Calculated properties

Task: estimate the DFT (r2SCAN) result for Cu1 Zn1 (#221) (in tension along [100], other stresses relaxed).
Answer: distance between the Cu-Cu neighbours that the load stretches most (at 0% tensile strain) 2.919 Å, distance between the Cu-Cu neighbours that the load stretches most (at 1% tensile strain) 2.948 Å, distance between the Cu-Cu neighbours that the load stretches most (at 2.5% tensile strain) 2.992 Å, distance between the Cu-Cu neighbours that the load stretches most (at 3.1% tensile strain) 3.010 Å, distance between the Cu-Cu neighbours that the load stretches most (at 3.8% tensile strain) 3.029 Å and distance between the Cu-Cu neighbours that the load stretches most (at 4.4% tensile strain) 3.047 Å

Q: What does HISS give for substitutional vanadium on the Al site in AlN (aluminium nitride) (net spin 1 μB at charge +1 and 2 μB at charge 0) (remark: such values missed their lab check)?
A: The relaxation energy (charge +1, from the geometry of charge 0) is 0.91 eV, the Huang Rhys factor (charge +1, from the geometry of charge 0) is 9.9, the effective phonon energy (charge +1, along the +1/0 configuration coordinate) is 87 meV, the relaxation energy (charge 0, from the geometry of charge +1) is 0.93 eV, the Huang Rhys factor (charge 0, from the geometry of charge +1) is 11 and the effective phonon energy (charge 0, along the +1/0 configuration coordinate) is 83 meV.

Task: estimate the PBEsol on HSE06 geometries result for Co on C's site in C (Fd-3m) (charge -2, spin 3/2, about Td symmetry, nucleus: Co with 4 C at 1.78 Å, part of the defect and with the most spin).
Answer: net spin on the atom (in its Voronoi cell) 1.581 electrons

Q: What does DFT (PBEsol) give for substitutional P on the N site (P_N) in beta-trisilicon tetranitride (6h N site, charge -2, P relaxed off the site) (remark: its small supercell probably lowers the symmetry)?
A: The distance from P to Si (the 2 nearest Si among the neighbors of P and of its starting site) is 2.13 Å, the stretching force constant between P and Si (the 2 nearest Si among the neighbors of P and of its starting site) is 14.2 eV/Å², the distance from P to Si (the 3rd nearest Si among the neighbors of P and of its starting site) is 2.17 Å and the stretching force constant between P and Si (the 3rd nearest Si among the neighbors of P and of its starting site) is 11.1 eV/Å².

Q: What does HSE06 on r2SCAN geometries give for an O atom (bonded to 1 In, 1 Ga and 1 Zn; 3.16 Å from the defect) at an O vacancy (charge 0; the missing O was bonded to 2 In and 1 Ga; nearest metals In at 1.5 Å, Ga at 1.7 Å, Zn at 2.5 Å, In at 2.7 Å and Ga at 3.0 Å) in a-InGaZnO4 at a low density of 4.75 g/cm³ (remark: such values missed their lab check; a learned potential made the glass; includes a lasting rearrangement of the glass)?
A: The quadrupole coupling C_Q of ¹⁷O is 3.53 MHz.

Task: estimate the r2SCAN+rVV10 result for the reaction O-H* + ZnEt2 → O-ZnEt* + C2H6 (first ligand exchange) on hydroxylated monoclinic HfO2(-111), with 2.3 terminal OH, 2.3 bridging OH and 2.3 H2O per nm² (1.31 nm² cell) (remark: this method missed its lab check on barriers; other bonds change too).
Answer: activation barrier (from the adsorbed state) 0.60 eV, transition-state energy (relative to the separated reactants) -0.55 eV, reverse barrier (from the adsorbed products) 1.14 eV and overall barrier (largest rise from any state to a later one, desorption included) 0.60 eV

Task: estimate the DFT (r2SCAN) result for C interstitial at the coincidence-site-lattice interface between IrAl(110) and O-terminated α-SiO2(0001) (quartz) (one solute atom per 1.27 nm², matched at 10:6 surface cells, rotated by 0°, SiO2 strained by 1.4% and -0.6%) (remark: not checked against measurements; an idealized interface, with no sites tried inside the SiO2; the partner has distorted; the host has moments that may be an artifact).
Answer: segregation energy from an interstitial site in bulk IrAl (negative if bound) (most stable site) -4.97 eV

Q: What does DFT (r2SCAN) give for decohesion between adjacent (100) planes in Cu3 Pt1 (#221) (L12 structure, cut between atomic planes 1.84 Å apart, with Cu and Pt outermost on one side and Cu on the other)?
A: The density of broken bonds is 59.0 per nm² and the longitudinal elastic stiffness along the plane's normal is 235 GPa.

Q: What does DFT (r2SCAN) give for substitutional C on the Al site paired with substitutional La on the Al site (C_Al–La_Al) in α-aluminium oxide (charge 0, C1 symmetry, local vibrational mode: the 3rd highest of 3, mainly a stretch of O-C) (remark: its lab check passed, but had no case like this)?
A: The isotope shift of the harmonic wavenumber (¹³C in place of ¹²C at the defect's C) is -8.8 cm-1 and the isotope shift of the harmonic wavenumber (¹⁸O in place of ¹⁶O at an O 1.44 Å from the defect's C) is -17.7 cm-1.

Task: estimate the RPBE result for interfacial diffusion of Mo at the Rh(111)/α-Al2O3(0001) coincidence interface with Al termination (matched at 3:1 surface cells, rotated by 30°, Al2O3 strained by -2.2% and -2.2%) (remark: the same calculation in r2SCAN missed its lab check; an idealized interface; the cell's two interfaces act on each other across the thin layer).
Answer: migration barrier of the pair of substitutional Mo and a vacancy on Rh sites (along [-101]) 1.79 eV and migration barrier of the pair of substitutional Mo and a vacancy on Rh sites (along [1-21]) 1.79 eV

Q: What does ωB97X-D3(BJ) give for the gas-phase ligand-exchange TS for MoF5 + BCl3 → MoClF4 + BCl2F (doublet path)?
A: The Mo-F distance (breaking bond) is 1.93 Å, the Mo-F Mayer bond order (breaking bond) is 0.68, the B-Cl distance (breaking bond) is 1.83 Å, the B-Cl Mayer bond order (breaking bond) is 0.97, the Mo-Cl distance (forming bond) is 2.64 Å and the Mo-Cl Mayer bond order (forming bond) is 0.46.

Q: What does rev-vdW-DF2 give for the reaction CH3NH* → CH3N* + H* on Al/Cu-terminated η2-CuAl(001) (axes b < c < a) (remark: not checked against measurements)?
A: The reaction energy (each species adsorbed separately) is 0.68 eV.